Calculated properties

| crystal | symmetry | system | method | remark | result |
|---|---|---|---|---|---|
| α-lithium aluminum hexahydride (011̄2) | - | terminated by LiH₂ over Li, from the bulk band edges | DFT-r2SCAN | - | electron affinity 0.89 eV |
| monoclinic Sr₃Ir₂C (strontium iridium carbide) | No. 15 | (101) face, terminated by Sr over Ir | DFT-r2SCAN | - | outer atoms move out from slab middle (Sr) -0.96 Å |
| trigonal Ba₂TeI₂ | No. 164 | - | r2SCAN+rVV10 | - | energy of formation -2.04 eV per atom |
| SiC | F-43m | H migration by the interstitial mechanism, 3C, charge +1 | DFT-r2SCAN | - | migration barrier (in all three dimensions) 0.55 eV |
| tetragonal Hf₂Pd₂InSb (hafnium palladium indium antimonide) | No. 122 | (001) face, terminated by 2 Pd over Hf₂InSb and, on the other side, terminated by Hf₂InSb over 2 Pd | DFT-r2SCAN | - | mean surface energy 1.79 J/m²; mean tensile surface stress averaged over directions 1.9 N/m |
| monoclinic Mg₃MnO₂(BO₃)₂ (111) | No. 12 | terminated by O over a half layer of Mg₂B₂, O, O, O and MgMn, from the bulk band edges | r2SCAN+U | - | ionization potential 6.98 eV |
| wurtzite gallium nitride | - | Sc substitutional on Ga neighboring H at an interstitial site | DFT-HSE06 | - | transition level above valence band (+1/-1) 2.75 eV; transition level below conduction band (+1/-1) 0.44 eV |
| m-hafnium oxide | - | Ba substitutional on Hf neighboring a Ba substitutional on Hf | DFT-HSE06 | a lower state of Ba_Hf–Ba_Hf(+1) may be missing; shallow levels aren't counted | highest stable charge 1 e |
| monoclinic Cu₃Ga₂(SeO₃)₆ (010) | No. 14 | terminated by Cu (out of CuGa₂) over 3 O (out of 4 O), SeO, Cu, SeO (out of Se₂O), 2 O, a half layer of O and Se₂O, from the bulk band edges | DFT-r2SCAN | - | electron affinity 5.28 eV |
| MgHgO2 | R-3m | N on O's site | r2SCAN with HSE06 band edges | - | zero phonon line (hole capture at charge -1) 2.40 eV; relaxation energy (hole capture at charge -1) 0.52 eV; mean phonon energy (hole capture at charge -1) 52 meV; lower bound on the Huang Rhys factor (hole capture at charge -1) 10.0; classical barrier to nonradiative capture (hole capture at charge -1) 1.72 eV; emission peak if radiative (hole capture at charge -1) 1.88 eV |
| monoclinic barium hexachloroplatinate | No. 15 | K substitutional on Ba, in equilibrium with the phases into which the crystal would decompose | r2SCAN+rVV10 with HSE06 band edges | further charges may be stable | formation energy with Fermi level at valence band top (charge 0) 1.62 eV; formation energy with Fermi level at valence band top (charge -1) 2.60 eV |
| NiRh3Se8 | C2/m | - | r2SCAN+rVV10 | - | exfoliation energy 44.3 meV/Å²; exfoliation energy 168 meV/atom; exfoliation energy from a better stacking 44.7 meV/Å²; layer states at Fermi level 0.73 per eV per atom; layer work function 5.69 eV |
| orthorhombic K₂CdO₂ (potassium cadmium oxide) | No. 60 | O vacancy | r2SCAN with HSE06 band edges | further charges may be stable | zero phonon line (hole capture at charge 0) 1.68 eV; relaxation energy (hole capture at charge 0) 0.68 eV; mean phonon energy (hole capture at charge 0) 35 meV; lower bound on the Huang Rhys factor (hole capture at charge 0) 19.4; classical barrier to nonradiative capture (hole capture at charge 0) 0.36 eV; emission peak if radiative (hole capture at charge 0) 1.00 eV |
| CoSn2O5 | Cmcm | (100) surface, ending in CoSn2O5 over CoSn2O5, from the bulk band edges | r2SCAN+U | - | ionization potential 5.87 eV |
| tetragonal Ag₅(PO₄)Se | No. 129 | O antisite on the Se site, in the growth that favours it most | r2SCAN with HSE06 band edges | - | formation energy with Fermi level in mid gap 1.68 eV |
| EuAl2Cl8 | P2/c | - | DFT-HSE06 | - | computed layer band gap 4.31 eV |
| orthorhombic Y-Ni-Al compound YNiAl₄ (100) | No. 63 | terminated by YNiAl₄ over YNiAl₄ | DFT-r2SCAN | - | tensile surface stress averaged over directions 2.0 N/m |
| orthorhombic Mg₃ZnO₄ (magnesium zinc oxide) | No. 47 | Mg vacancy, site 1a at 0 0 0 | r2SCAN with HSE06 band edges | further charges may be stable | emission width at 300 K (electron capture at charge -1) 0.67 eV |
| tetragonal Li₈N₂Se | No. 109 | N vacancy | DFT-HSE06 | - | transition level above valence band (+3/+2) 0.49 eV; transition level below conduction band (+3/+2) 2.52 eV; transition level above valence band (+2/+1) 1.10 eV; transition level below conduction band (+2/+1) 1.90 eV; transition level above valence band (+1/0) 2.93 eV; transition level below conduction band (+1/0) 0.07 eV |
| monoclinic strontium gallate | No. 4 | Ga vacancy, site 2a at 0.29 0.33 0.81 | DFT-HSE06 | - | transition level above valence band (-1/-3) 3.14 eV; transition level below conduction band (-1/-3) 1.67 eV |
| La3BiO3 | C2/m | (10-2) surface, ending in 2 O over O, from the bulk band edges | DFT-r2SCAN | - | electron affinity 2.16 eV |
| rhombohedral Sc₆NbO₁₂ (scandium niobium oxide) | No. 148 | (0001) face, terminated by 3 O over 3 O and 3 Sc | DFT-r2SCAN | - | work function 6.58 eV |
| antiperovskite Mg₃BiN | - | C substitutional on Bi | r2SCAN with HSE06 band edges | - | unpaired electrons (charge +1) 0.00; unpaired electrons (charge 0) 1; unpaired electrons (charge -1) 0.00 |
| orthorhombic Lu₂Cu₂O₅ (lutetium copper oxide) | No. 33 | (110) face, terminated by CuO over a half layer of Lu, O and Lu | DFT-r2SCAN | - | moment within spheres of topmost atoms (Cu) 0.36 μB |